At the HSE06+D3(BJ) level, an arsenic dopant on a selenium site (site 2 of 4) in Mo$_{3}$TiSe$_{8}$ (P-6m2, #187) (1 in 24) shows a DOS near E$_{F}$ (about ±0.4 eV) of 0.175 states/eV per atom.
At the r²SCAN+rVV10 level, a tantalum dopant on a zirconium site in 1T-ZrTe$_{2}$ (1 in 9) shows a DOS near E$_{F}$ (about ±0.4 eV) of 0.327 states/eV per atom.
At the DFT (LDA) level, an aluminum dopant on a silicon site (3-fold site) in Cu$_{4}$Sc$_{3}$Si$_{4}$ (C2/m, #12) (1 in 12) shows a DOS near E$_{F}$ (about ±0.4 eV) of 0.319 states/eV per atom.
At the N12 level, CeCo3B2 (P6/mmm) shows a DOS near E$_{F}$ (about ±0.4 eV) of 0.944 states/eV per atom.
At the DFT-r2SCAN level, a neutral C vacancy in HfTaC2 (R-3m) (28-atom cell) shows a DOS near E$_{F}$ (about ±0.4 eV) of 0.245 states/eV per atom.
According to HISS, YCaSrO$_{3}$ (C2/m, #12) has a DOS near E$_{F}$ (about ±0.4 eV) of 0.167 states/eV per atom and an excess enthalpy over a mechanical mixture of P-3m1 Ca$_{2}$YO$_{3}$ and P-3m1 Sr$_{2}$YO$_{3}$ of 25.37 meV per atom.
At the DFT-PBEsol level, Cr$_{15}$Ge (Pm-3m, #221) shows a DOS near E$_{F}$ (about ±0.4 eV) of 0.733 states/eV per atom, an electron spin polarization in an energy window around E$_{F}$ of -0.24 % and a largest local spin magnetic moment μ$_{spin}$ of 0.101 μB.
According to DFT-r2SCAN, Ni$_{6}$TiGe$_{6}$ (P6/mmm, #191) has a DOS near E$_{F}$ (about ±0.4 eV) of 0.551 states/eV per atom, an electron spin polarization in an energy window around E$_{F}$ of -3.56 % and a largest local spin magnetic moment μ$_{spin}$ of 0.699 μB.
At the DFT-HSE06 level, a neutral Mo-on-S antisite (next to 1 Re and 2 Ti) in a sheet of TiMoReS6 (27-atom cell) shows a DOS near E$_{F}$ (about ±0.4 eV) of 0.101 states/eV per atom.
At the HSE03 level, a neutral tellurium vacancy in SnSTe (Imma, #74) (36-atom cell) shows a DOS near E$_{F}$ (about ±0.4 eV) of 0.193 states/eV per atom.
At the r²SCAN+rVV10 level, Mo$_{3}$Nb$_{2}$Ta (Cmmm, #65) shows a DOS near E$_{F}$ (about ±0.4 eV) of 0.732 states/eV per atom.
According to r²SCAN+SOC, a selenium dopant on a phosphorus site (3-fold site) in Ni$_{12}$Yb$_{2}$P$_{7}$ (P-6, #174) (1 in 14) (remark: doubtful: the average over energy may be far from the value at the Fermi level itself, and can even change the other way) has a DOS near E$_{F}$ (about ±0.4 eV) of 1.271 states/eV per atom.